Calculated properties

According to r2SCAN+rVV10//rev-vdW-DF2, adsorbed Ta(HF)N on ε-TaN(10-11) (N termination) (remark: the same calculation in rev-vdW-DF2 missed its lab check; some starts fell apart, so it may be short-lived) has a formation energy relative to Ta(s), HF(g), NH3(g) and H2(g) of -0.23 eV. According to r²SCAN, gallium(III) arsenide [#216] (in shear on (001) along [110], other stresses relaxed) has a strain energy at 1.4% shear strain of 0.8 meV per atom, a strain energy at 3.5% shear strain of 5.2 meV per atom, a strain energy at 7% shear strain of 20.8 meV per atom, a strain energy at 10.5% shear strain of 46.4 meV per atom, a strain energy at 14% shear strain of 81.1 meV per atom and a strain energy at 17.5% shear strain of 123.7 meV per atom. At the HSE06 (partly with r2SCAN force constants) + T-matrix and Boltzmann transport level, an As_O center in wurtzite beryllia (charge -1, no free-carrier scattering, 1e20 defects/cm³, averaged over directions) (remark: the same calculation in r2SCAN missed its lab check on dopants that give free carriers; the defect's scattering is probably a little low; the change in the bonds probably reaches beyond the atoms calculated) shows a LTC at 300 K with the defect modelled solely by changes in interatomic force constants of 190 W/(m K). According to rev-vdW-DF2, the band of the bend of OH bonded to two Hf (the 2nd highest in wavenumber of 3 such; one mode per cell) at the reacting site after the step OH* + EtSH → SEt* + H2O on hydroxylated m-HfO2(-111) with 2.3 terminal and 2.3 bridging OH groups per nm² (1.3 nm² cell) (remark: such values missed their lab check in r2SCAN+rVV10; the product may have lower forms) has a wave number (harmonic) of 856 cm^-1. According to r2SCAN-D4//ωB97X-D3(BJ), the gas-phase dissociative ionization e⁻ + SiMe(OH)2 → Si(OH)2 + CH3⁺ + 2 e⁻ (remark: not checked against measurements) has an Eth (thermochemical, 0 K) of 11.98 eV. At the r²SCAN level, a Zn_Ti center in anatase titania [#141] (charge -2) shows an average Bader charge of 4 O atoms 2.0 Å from the defect center of -1.14 e, an average Bader charge of 2 O atoms 2.2 Å from the defect center of -1.15 e, an average Bader charge of 4 Ti atoms 3.0 Å from the defect center of 2.33 e, an average Bader charge of 4 Ti atoms 3.7 Å from the defect center of 2.32 e and a Bader charge of one O atom 3.9 Å from the defect center of -1.17 e. At the r2SCAN+rVV10 level, 1,2-ethanedithiol adsorbed on bare W(110) surface (1.13 nm² cell) shows a closest S···W contact, S of the molecule to W of the surface of 2.42 Å and a Bader charge of the adsorbate of -0.51 e. According to DLPNO-CCSD(T)/CBS//B3LYP-D4 plus ωB97M-V/SMD solvation with no outer waters, the displacement of 3 H2O from [Sn(H2O)5]²⁺(aq) by C6H4O2²⁻(aq) to form [Sn(C6H4O2)(H2O)2](aq) (ligand, in any protonation state: catecholate) (remark: the same calculation in ωB97M-V/SMD missed its lab check; the method's mean absolute error on like measurements is 9.5 log units) has a log stability constant (log₁₀ K) at 25 °C of 42.6. According to r²SCAN, an O atom (bonded to 3 Ga; 3.75 Å from the defect) at interstitial H (charge +1; as a hydroxyl; nearest metals Ga at 2.5 Å, Zn at 2.6 Å, Ga at 2.8 Å, Ga at 3.4 Å and Zn at 3.5 Å) in amorphous Ga-Zn mixed oxide with a molar Ga-to-Zn ratio of 5:1 (remark: such values missed their lab check; a learned potential made the glass; includes a lasting rearrangement of the glass) has a NQCC C_Q for ¹⁷O of 5.28 MHz and an asymmetry parameter η of the electric field gradient tensor of 0.43. At the HSE06 ΔSCF on r2SCAN geometries level, a H_i center in carbon [#227] (charge -1, atom: C with 1 H at 1.16 Å and 3 C at 1.47 Å, 1.2 Å from the defect) (remark: such values missed their lab check; it made C-H's shift too negative) shows a C 1s XPS chemical shift relative to the defect-free host of -4.15 eV. According to r2SCAN+rVV10, rutile TiO2 with 1 Ti replaced by Ca and 2 O by F in a supercell of 16 formula units (lowest arrangement found, stress-free, space group P1, the ideal rutile cell's axes a ≤ b) (remark: not checked against measurements; the rutile cell can't hold a distortion that may lower it) has a lattice parameter a of 4.615 Å, a unit-cell dimension b of 4.620 Å, a length of lattice vector c of 2.991 Å, a unit-cell volume per formula unit (V/Z) of 31.89 Å3 and a greatest deviation of any interaxial angle from 90° of 0.5 degrees. According to transition-state theory on rev-vdW-DF2//r2SCAN+rVV10, the reaction Ru(tmm)(CO)3 → Ru(CO)3* + tmm* (Ru(tmm)(CO)3 = tricarbonyl(trimethylenemethane)ruthenium) at a full inhibitor layer of benzotriazole (bound by benzotriazole → C6H4N3* + ½ H2; 4.7 per nm²) on bare Cu(111) surface (1.48 nm² cell, gas at 10 Pa) (remark: not checked against measurements; a surface atom is drawn up, over an unknown barrier; from a constrained structure, not a true saddle; its electronic state is in doubt; the final products' energy is unknown; with estimated vibrations) has a log10 of the net rate per site in s⁻¹ at 150 °C, for this reaction in the absence of competing ones of -40.5, a log10 of the net rate per site in s⁻¹ at 250 °C, for this reaction in the absence of competing ones of -32.8 and a log10 of the net rate per site in s⁻¹ at 350 °C, for this reaction in the absence of competing ones of -27.6. At the r²SCAN level, wurtzite AlN co-doped with Mg (16.7% of cation sites) and Zr (16.7% of cation sites) ((0001) film at -2% biaxial strain, one quasi-random Al32Mg8Zr8N48 cell, single domain) (remark: not checked against measurements) shows a stiffness coefficient C11 of 324 GPa, a stiffness coefficient C12 of 152 GPa, a stiffness coefficient C13 of 121 GPa, a stiffness coefficient C33 of 284 GPa and a stiffness coefficient C44 of 85 GPa. According to PBEsol on r2SCAN geometries, Ir-site vacancy in a-Ir45Ta55 (mean over sites) (remark: not checked against measurements; a learned potential made the glass; only 2 sites gave a value; sites were chosen for an easy hop of the host's atom) has a vacancy formation energy relative to bulk Ir of 2.67 eV. At the TASK on r2SCAN+rVV10 geometries level, the TiN/Al0.67Sc0.33N/TiN stack in short circuit ((0001)-oriented wurtzite film, Ti-terminated (111) electrodes) (16 cation planes thick, ordered alloy with zigzag chains of the rarer cation, rock-salt TiN strained to fit the film, abrupt single-domain model) (remark: not checked against measurements; the electrode is strained by up to 5.6%) shows an electric field across the film thickness (negative when opposing the polarisation) of 3.3 MV/cm. According to r2SCAN + one-dimensional multiphonon theory with HSE06 coupling, the C_Si–Va_Si complex in silicon (net spin 1 μB at charge +1 and 0 μB at charge 0) (remark: the spin is unsure; may be a broken-symmetry spin state; the carrier changes its orbital on the way; from an extrapolated curve; other routes probably dominate; such values missed their lab check badly, and real capture can be far faster) has a σn(T = 300 K) for direct multiphonon capture of an electron at a defect of charge +1 of 1.8e-23 cm².